We ran ωB97X-D3(BJ) on the gas-phase metathesis (C5H5)Ru(CO)₂(C₂H₅) + GeH4 → (C5H5)Ru(CO)₂H + GeH3CH2CH3 and found that its ΔS_rxn at 298 K and 1 bar is 31.4 J/(mol K) and its change in zero-point energy on reaction is 2.4 kJ mol⁻¹.

We ran ωB97X-D3(BJ) on the gas-phase insertion HfF4 + GeH2 → Hf(GeH2F)F3 (remark: the bond is only partly broken in the product) and found that its ΔS_rxn at 298 K and 1 bar is -137.8 J/(mol K) and its change in zero-point energy on reaction is 12.3 kJ mol⁻¹.

When the gas-phase ligand-exchange reaction YCl3 + SiH2I2 → YCl2I + SiH2ClI is calculated with ωB97X-D3(BJ), the ΔS_rxn at 298 K and 1 bar is 12.7 J/(mol K) and the change in zero-point energy on reaction is 1.2 kJ mol⁻¹.

We ran ωB97X-D3(BJ) on the gas-phase protonolysis MoOCl3 + (CH3)3CNH2 → MoO((CH3)3CNH)Cl2 + HCl and found that its ΔS_rxn at 298 K and 1 bar is -36.9 J/(mol K) and its change in zero-point energy on reaction is -11.0 kJ mol⁻¹.

When the reaction of TaBr2Cl3 with HCl to form TaBrCl4 and HBr in the gas phase is calculated with ωB97X-D3(BJ), the ΔS_rxn at 298 K and 1 bar is 2.2 J/(mol K) and the change in zero-point energy on reaction is -0.6 kJ mol⁻¹.

When the reaction of BBr2NH2 with NH3 to form BBr(NH2)2 and HBr in the gas phase is calculated with ωB97X-D3(BJ), the ΔS_rxn at 298 K and 1 bar is -4.3 J/(mol K) and the change in zero-point energy on reaction is -6.2 kJ mol⁻¹.

When the gas-phase abstraction MoHCp(CO)3 + CH3 → MoCp(CO)3 + CH4 is calculated with ωB97X-D3(BJ), the ΔS_rxn at 298 K and 1 bar is 6.1 J/(mol K) and the change in zero-point energy on reaction is 18.0 kJ mol⁻¹.

When the gas-phase ligand-exchange reaction CoCl2 + Si2H6 → CoHCl + SiH3SiH2Cl is calculated with ωB97X-D3(BJ), the ΔS_rxn at 298 K and 1 bar is 20.8 J/(mol K) and the change in zero-point energy on reaction is -3.3 kJ mol⁻¹.

We ran ωB97X-D3(BJ) on the gas-phase oxidative addition of CH3OH to Cu(acac) to form CuH(CH3O)(acac) (acac: acetylacetonate) (remark: a species has a lower, rearranged form) and found that its ΔS_rxn at 298 K and 1 bar is -165.7 J/(mol K) and its change in zero-point energy on reaction is -1.8 kJ mol⁻¹.

We ran ωB97X-D3(BJ) on the gas-phase ligand-exchange reaction MoH3Cl + SiH4 → MoH4 + SiH3Cl and found that its ΔS_rxn at 298 K and 1 bar is -2.6 J/(mol K) and its change in zero-point energy on reaction is -0.9 kJ mol⁻¹.

When the gas-phase abstraction Rh(C2H4)2(acac) + O → Rh(CH3C(O)CHC(CH2)O)(C2H4)2 + OH (acac: acetylacetonate) is calculated with ωB97X-D3(BJ), the ΔS_rxn at 298 K and 1 bar is 24.9 J/(mol K) and the change in zero-point energy on reaction is -12.7 kJ mol⁻¹.

When the gas-phase protolysis Sc(MeCp)3 + HI → Sc(MeCp)2I + MeCpH (MeCpH: 1-methylcyclopentadiene) is calculated with ωB97X-D3(BJ), the ΔS_rxn at 298 K and 1 bar is 48.4 J/(mol K) and the change in zero-point energy on reaction is 11.4 kJ mol⁻¹.